{"formula": "cobalt phosphosulphide", "sg": "#14", "case": "(010) facet, 10.7 Å thick film", "xc": "PBEsol", "surface energy γ [J m-2]": 1.71}